| Formula | Symmetry | Case | Functional | Distance from C to its farthest first-shell neighbor [Å] | Average Poisson strain [%] |
|---|---|---|---|---|---|
| C2H6Se6 | P21/c, No. 14 | -1% [010] uniaxial strain | HSE06+D3 | 1.462 | 0.496 |